DFT results

La3Ru2B2N3 (space group I4/mmm) by r²SCAN => mean imaginary part of the interband dielectric function from 800 to 2500 nm 17
Cu4Au3Al2 (space group P-1) by r²SCAN => mean imaginary part of the interband dielectric function from 800 to 2500 nm 37
As2Mg2RhRu (space group Ibam) by r²SCAN => mean imaginary part of the interband dielectric function from 800 to 2500 nm 22
HfPdAg (space group P4/nmm) by r²SCAN => mean imaginary part of the interband dielectric function from 800 to 2500 nm 13
ZrTi2Ru (space group Immm) by r²SCAN => mean imaginary part of the interband dielectric function from 800 to 2500 nm 36
dititanium trisulfide (space group P-31c) by r²SCAN => mean imaginary part of the interband dielectric function from 800 to 2500 nm 20
DyGe2Ir (space group Immm) by r²SCAN => mean imaginary part of the interband dielectric function from 800 to 2500 nm 24
C3Mo2Tm2 (space group C2/m) by r²SCAN => mean imaginary part of the interband dielectric function from 800 to 2500 nm 27